{"formula": "monoclinic ZrO2", "sg": "P21/c", "case": "vacancy of Zr next to interstitial H, charge -3, atom: Zr with 7 O at 1.95 to 2.38 Å, 3.0 Å from the defect", "xc": "DFT-r2SCAN", "Bader charge of Zr (ground state) [e]": 2.63, "change in the Bader charge of Zr (from the perfect crystal) [e]": -0.03}